Simulation summary

When trigonal LiLuSTe in P3m1 is calculated with r²SCAN+rVV10, the conduction-band density-of-states effective mass is 4.6 m_0, the effective conduction band density of states (300 K) is 2.5e+20 per cm³, the gap to the next-higher conduction band is 1.45 eV, the effective mass (holes) is 0.51 m_0, the DOS effective mass m*_DOS (holes) is 1.3 m_0 and the effective valence band density of states (300 K) is 3.5e+19 per cm³.
We ran r²SCAN on cubic CsMgPO4·6H2O and found that its conduction-band density-of-states effective mass is 0.51 m_0, its effective conduction band density of states (300 K) is 9.2e+18 per cm³, its gap to the next-higher conduction band is 2.27 eV, its effective mass (holes) is 4.5 m_0, its DOS effective mass m*_DOS (holes) is 12 m_0 and its effective valence band density of states (300 K) is 1.1e+21 per cm³.
When orthorhombic AtCl5Zr2 in Amm2 is calculated with r²SCAN+rVV10, the conduction-band density-of-states effective mass is 3.3 m_0, the effective conduction band density of states (300 K) is 1.5e+20 per cm³, the gap to the next-higher conduction band is 0.13 eV, the effective mass (holes) is 0.22 m_0, the DOS effective mass m*_DOS (holes) is 2.3 m_0 and the effective valence band density of states (300 K) is 8.5e+19 per cm³.
When Ba3Zr2S7 in I4/mmm is calculated with r²SCAN+rVV10, the conduction-band density-of-states effective mass is 0.74 m_0, the effective conduction band density of states (300 K) is 1.6e+19 per cm³, the gap to the next-higher conduction band is 0.06 eV, the effective mass (holes) is 1.1 m_0, the DOS effective mass m*_DOS (holes) is 1.9 m_0 and the effective valence band density of states (300 K) is 6.5e+19 per cm³.
When MgMnB2O5 in P-1 is calculated with r²SCAN+U, the conduction-band density-of-states effective mass is 0.50 m_0, the effective conduction band density of states (300 K) is 8.8e+18 per cm³, the spacing of the two lowest conduction bands in the spin channel of the CBM is 0.90 eV, the effective mass (holes) is 5.8 m_0, the DOS effective mass m*_DOS (holes) is 12 m_0 and the effective valence band density of states (300 K) is 9.8e+20 per cm³.
When rhombohedral Br6Cu2Te in R-3 is calculated with r²SCAN+rVV10, the conduction-band density-of-states effective mass is 1.8 m_0, the effective conduction band density of states (300 K) is 6.1e+19 per cm³, the gap to the next-higher conduction band is 0.18 eV, the effective mass (holes) is 4.1 m_0, the DOS effective mass m*_DOS (holes) is 13 m_0 and the effective valence band density of states (300 K) is 1.2e+21 per cm³.
When orthorhombic Ba2GaInSe5 in Cmc2_1 is calculated with r²SCAN+rVV10, the conduction-band density-of-states effective mass is 0.77 m_0, the effective conduction band density of states (300 K) is 1.7e+19 per cm³, the gap to the next-higher conduction band is 0.15 eV, the effective mass (holes) is 1.2 m_0, the DOS effective mass m*_DOS (holes) is 1.4 m_0 and the effective valence band density of states (300 K) is 4e+19 per cm³.
We ran r²SCAN+rVV10 on CsPdHCl6 in P-1 and found that its conduction-band density-of-states effective mass is 8.8 m_0, its effective conduction band density of states (300 K) is 6.5e+20 per cm³, its gap to the next-higher conduction band is 0.33 eV, its effective mass (holes) is 6.1 m_0, its DOS effective mass m*_DOS (holes) is 9.8 m_0 and its effective valence band density of states (300 K) is 7.7e+20 per cm³.
When orthorhombic Hg3S2Tl2 in Cmmm is calculated with r²SCAN+rVV10, the conduction-band density-of-states effective mass is 1.2 m_0, the effective conduction band density of states (300 K) is 3.2e+19 per cm³, the gap to the next-higher conduction band is 0.68 eV, the effective mass (holes) is 0.44 m_0, the DOS effective mass m*_DOS (holes) is 1.3 m_0 and the effective valence band density of states (300 K) is 3.7e+19 per cm³.
We ran r²SCAN on orthorhombic At2Bi3LiO4 in Amm2 and found that its conduction-band density-of-states effective mass is 0.46 m_0, its effective conduction band density of states (300 K) is 7.8e+18 per cm³, its gap to the next-higher conduction band is 0.25 eV, its effective mass (holes) is 0.68 m_0, its DOS effective mass m*_DOS (holes) is 1.9 m_0 and its effective valence band density of states (300 K) is 6.6e+19 per cm³.
When triclinic S2SeTl in P1 is calculated with r²SCAN+rVV10, the conduction-band density-of-states effective mass is 0.66 m_0, the effective conduction band density of states (300 K) is 1.3e+19 per cm³, the gap to the next-higher conduction band is 1.08 eV, the effective mass (holes) is 1.0 m_0, the DOS effective mass m*_DOS (holes) is 1.1 m_0 and the effective valence band density of states (300 K) is 3e+19 per cm³.
When rhombohedral AmCl6KRb2 in R-3m is calculated with r²SCAN+rVV10, the conduction-band density-of-states effective mass is 5.8 m_0, the effective conduction band density of states (300 K) is 3.5e+20 per cm³, the spacing of the two lowest conduction bands in the spin channel of the CBM is 2.91 eV, the energy separation to the opposite-spin conduction band minimum is 2.55 eV, the effective mass (holes) is 21 m_0 and the DOS effective mass m*_DOS (holes) is 11 m_0.